First-principles data

NiCp(NO) adsorbed on Al-terminated NiAl(100) was studied in detailed balance with unit sticking on r²SCAN+rVV10//rev-vdW-DF2 (remark: the same calculation in rev-vdW-DF2 missed its lab check on binding energies; an adsorbate's ring lies on the surface, and has nearly left its metal), where its lg(k_des/s⁻¹) at T = 200 °C equals -27.0, its lg(k_des/s⁻¹) at T = 300 °C equals -19.1 and its lg(k_des/s⁻¹) at T = 400 °C equals -13.6.